Computed values

formula	space group	system	theory	remark	magnetic moment [μB per atom]
MoNbSeTe3	P3m1, no. 156	-	rVV10	doubtful: two programs disagree under rVV10	0.09
AgEuTeF	P4/nmm, no. 129	-	hybrid DFT (HSE06)	-	1.75
Ni4Au	R-3m	at 4 GPa	hybrid DFT (HSE06)	doubtful: the cell isn't fully relaxed	0.74
Pt2RuIrO8	Immm, no. 71	-	DFT (LDA)	-	0.01
γ′-tetranickel nitride	-	+2.4% biaxial strain in the (001) plane, other dimensions held	DFT (LDA)	-	0.32
RuScCa2O6	Fm-3m, no. 225	-	HSEsol	not the ground state	0.30
Mn2Ge	P6_3/mmc, no. 194	-	DFT (LDA)	-	1.70
AgMnO2	C2/m	-2% biaxial strain in the (100) plane	TPSS	not the ground state	1.00
Co3Fe2Si	P-3m1, no. 164	-	optB88-vdW	-	1.60
RuCdF6	R-3, no. 148	-	DFT (r2SCAN)	-	0.25
MoCo2NiAl2	I4mm	-	DFT (PBEsol)	-	0.07
Pr2Sn2O5S2	I4/mmm	-	DFT (PBEsol)	-	0.35